Computed values

Crystal; Symmetry; Case; Functional; Result
Ni2Al3; P-3m1, No. 164; free-standing 0.42 nm diameter [0001] nanowire, 5 atoms per repeat, as Al3Ni2; DFT (r2SCAN); "N_broken/N_bulk for bonds no longer than 2.91 Å in the ideal cut 57 %; undercoordinated atom fraction (as cut, before relaxation) 100 %"
IrAl; Pm-3m; free-standing 2 nm diameter [111] nanowire, 122 atoms per repeat, as Al61Ir61; DFT (r2SCAN); "N_broken/N_bulk for bonds no longer than 3.11 Å in the ideal cut 13 %; undercoordinated atom fraction (as cut, before relaxation) 39 %"
Os2Al3; I4/mmm, No. 139; free-standing 0.63 nm diameter [110] nanowire, 10 atoms per repeat, as Al6Os4; DFT (r2SCAN); "N_broken/N_bulk for bonds no longer than 3.2 Å in the ideal cut 43 %; undercoordinated atom fraction (as cut, before relaxation) 100 %"
titanium (Ti); P63/mmc, No. 194; free-standing 0.58 nm diameter [0001] nanowire, 7 atoms per repeat; DFT (r2SCAN); "N_broken/N_bulk for bonds no longer than 3.45 Å in the ideal cut 48 %; undercoordinated atom fraction (as cut, before relaxation) 100 %"
purple plague (AuAl2); Fm-3m, No. 225; free-standing 1.17 nm diameter [100] nanowire, 36 atoms per repeat, as Al24Au12; DFT (r2SCAN); "N_broken/N_bulk for bonds no longer than 3.12 Å in the ideal cut 21 %; undercoordinated atom fraction (as cut, before relaxation) 64 %"